According to rev-vdW-DF2//r²SCAN+rVV10, aniline adsorbed on methylated amorphous SiO2 (a model of SiOCH), with 2.8 Si-CH3 and 1.4 OH per nm² (1.45 nm² cell) (remark: not checked against measurements; one patch of a glass that a learned potential made; the slab may have a lower form) has a molecular adsorption energy, E(surface + molecule) − E(surface) − E(molecule) of -0.91 eV.
According to rev-vdW-DF2//r²SCAN+rVV10, trichloro(cyclopentadienyl)hafnium adsorbed on a full inhibitor layer of (dimethylamino)trimethylsilane (bound by SiMe3(NMe2) → SiC5H14N* + ½ H2; 2.0 per nm²), less one molecule per cell, on clean W(110) surface (1.48 nm² surface unit cell) (remark: not checked against measurements) has a molecular adsorption energy, E(surface + molecule) − E(surface) − E(molecule) of -2.80 eV.
At the r²SCAN+rVV10 level, MoO2Cl2 adsorbed on a full inhibitor layer of aniline (bound by aniline → C6H6N* + ½ H2; 2.0 per nm²), less one molecule per cell, on clean Co(0001) surface (1.47 nm² surface unit cell) (remark: not checked against measurements) shows a molecular adsorption energy, E(surface + molecule) − E(surface) − E(molecule) of -2.94 eV.
According to rev-vdW-DF2//r²SCAN+rVV10, tricarbonyl(trimethylenemethane)ruthenium adsorbed on a full inhibitor layer of 3-hexyne (bound by hexyne → C6H9* + ½ H2; 3.2 per nm²), less one molecule per cell, on clean Ru(0001) surface (1.57 nm² surface unit cell) (remark: not checked against measurements) has a molecular adsorption energy, E(surface + molecule) − E(surface) − E(molecule) of -0.39 eV.